Calculated properties

According to ωB97M-V//ωB97X-D3(BJ), the gas-phase ion-pair formation e⁻ + BH(CO) → BH⁻ + CO⁺ + e⁻ (remark: not checked against measurements; unsure, as CCSD(T) disagrees) has a thermochemical threshold energy at 0 K of 16.00 eV. According to LAK on r2SCAN geometries, an O atom (bonded to 4 In; 3.25 Å from the defect) at an O vacancy holding two H (charge 0; as two H on metals; the missing O was bonded to 2 In, 1 Ga and 1 Zn; nearest metals Ga at 2.2 Å, Zn at 2.2 Å, In at 2.2 Å, In at 2.3 Å and In at 3.6 Å) in In-Ga-Zn oxide (amorphous, 10:1:1 metal atomic ratio) (remark: such values missed their lab check; a learned potential made the glass) has a quadrupole coupling C_Q of ¹⁷O of -3.09 MHz. According to HSE06 ΔSCF on r2SCAN+rVV10 geometries, a Cl atom (in Cl2Si; bonded to Si; one of 2 alike) of the adsorbed product of the step N-SiCl3* + H → N-SiCl2* + HCl (earlier: SiCl4 binds at N-H and loses Cl as HCl) on (0001)-oriented β-Si3N4 with surface concentrations of 6.0 × 10¹⁴ NH2/cm² and 6.0 × 10¹⁴ NH/cm² (at a coverage of 0.67/nm²) (remark: not checked against measurements; the product may have lower forms) has a core-level Cl 2p3/2 binding-energy shift (relative to Cl bonded to Si in gaseous SiCl4) of -2.68 eV. According to r2SCAN on r2SCAN+rVV10 geometries, an O atom (bonded to C, and to Ir of the surface) of intact adsorbed acetic acid on bare Ir(111) surface (at a coverage of 0.98/nm²) has a Bader charge of O (ground state) of -1.16 e, a Bader charge of O (with the core hole, counting its charge) of -0.72 e and an adsorbate's gain of Bader electrons with the core hole (which overstates the charge transfer) of 0.54. At the scalar-relativistic r2SCAN level, an isolated pair of neutral Ne and Sr atoms (lowest electronic state found, classical scattering by the repulsive part of the potential, Sr striking Ne at rest, by laboratory energy) (remark: not checked against measurements) shows a nuclear stopping cross section (at 534 eV) of 512 eV Å², a nuclear stopping cross section (at 1603 eV) of 873 eV Å², a nuclear stopping cross section (at 5342 eV) of 1440 eV Å² and a nuclear stopping cross section (at 16026 eV) of 1930 eV Å². At the rev-vdW-DF2//r2SCAN+rVV10 level, the reaction HfCl4 → HfCl3* + Cl* on bare amorphous Al2O3 (1.11 nm² cell) (remark: not checked against measurements; one patch of a glass that a learned potential made) shows a reaction energy (from the separated reactants to the adsorbed products) of -2.87 eV. At the PBEsol + Boltzmann transport with a constant mean free path level, AgTe3 (space group #229) (r2SCAN-relaxed structure) (remark: not checked against measurements; without dispersion, so weakly bound layers or chains may lie too far apart; the lattice has imaginary phonons at 295 K in one or more functionals) shows a transverse orbital magnetoresistance Δρ/ρ (averaged over three axes, with field times mean free path at 100 T nm) of 4.5 %, a transverse orbital magnetoresistance Δρ/ρ (averaged over three axes, with field times mean free path at 1000 T nm) of 66 %, a longitudinal orbital magnetoresistance Δρ/ρ (averaged over three axes, with field times mean free path at 100 T nm) of 1.5 % and a longitudinal orbital magnetoresistance Δρ/ρ (averaged over three axes, with field times mean free path at 1000 T nm) of 13 %. At the harmonic transition-state theory on rev-vdW-DF2 level, Si2H6* → SiH3SiH2* + H* on Ru/Si-terminated RuSi(110) with the CsCl structure (remark: this method missed its lab check on barriers; a bond is so stretched that an adsorbate may be little more than its pieces; it probably has a faster way to split) shows a log10 of the backward rate constant in s⁻¹ (300 °C, per site at unit coverages) of 10.5. According to HSE06 + Boltzmann transport with a constant relaxation time, Y4Rh9Si5 (space group R-3m) (r2SCAN structure) (remark: the same calculation in r2SCAN missed its lab check on Hall coefficients for a constant mean free path; so anisotropic that a polycrystal's value can lie far from the mean) has an ordinary weak-field Hall coefficient at 295 K (negative if electron-like) (field along a) of 5.22 ×10⁻¹⁰ m³/C, an ordinary weak-field Hall coefficient at 295 K (negative if electron-like) (field along c) of 13.0 ×10⁻¹⁰ m³/C and an ordinary weak-field Hall coefficient at 295 K (negative if electron-like) (averaged over directions) of 7.82 ×10⁻¹⁰ m³/C. According to optB88-vdW//rev-vdW-DF2, atomic N adsorbed on Si-terminated CoSi2(111) (remark: the same calculation in rev-vdW-DF2 missed its lab check; the surface itself rearranges) has a formation energy (against NH3(g) and H2(g)) of 1.15 eV. According to r²SCAN, an In atom (bonded to 6 O; 2.59 Å from the defect) at interstitial H (charge -1; as a hydroxyl; nearest metals In at 2.6 Å, In at 2.6 Å, Zn at 2.7 Å, In at 2.8 Å and In at 2.8 Å) in amorphous In-Ga-Zn oxide (In:Ga:Zn = 4:1:1) (remark: not checked against measurements; a learned potential made the glass; metals trap two of the electrons, and in HSE06 such forms are almost never as stable as charge +1; without the cell's charged background, about 0.2 eV higher per unit of positive charge; with the core hole its sign may differ) has an initial-state In 1s binding-energy shift (relative to its element's mean in the defect-free film) of -0.26 eV and an initial-state In 1s binding-energy shift (relative to the same atom without the defect) of -0.21 eV. At the PBEsol on HSE06 geometries level, Fe on Ti's site in anatase TiO2 (space group I41/amd) (charge +1, spin 3/2, about D2d symmetry, nucleus: O with 1 Fe at 1.86 Å and 2 Ti at 2.01 to 2.02 Å, 1.86 Å from the atom with the most spin, mean of 4 alike) (remark: a lower, rearranged state exists) shows an isotropic ¹⁷O hyperfine coupling a of -3.19 MHz, an axial ¹⁷O hyperfine coupling b (A∥ = a + 2b) of 4.01 MHz, a quadrupole coupling eQVzz/h of ¹⁷O of -5.04 MHz and a net spin on the atom (in its Voronoi cell) of 0.090 electrons.